Simulation summary

At the r2SCAN level, AuRhS2 [C2/m] shows a mean atomic volume of 18.4 Å³ per atom.